First-principles data

Li4MgAu [P6/mmm] | r²SCAN | formation energy: -0.3 eV per atom